DFT results

rev-vdW-DF2 run on CH3OH* on Ir(211) at an EtCp precoverage of 1.6 nm⁻², lateral cell area: 1.82 nm² finished: minimum bond length from adsorbed-species oxygen to surface iridium = 2.26 angstrom, intra-adsorbate C–H bond length = 1.10 angstrom, intra-adsorbate C–O bond length = 1.46 angstrom, intra-adsorbate O–H bond length = 0.99 angstrom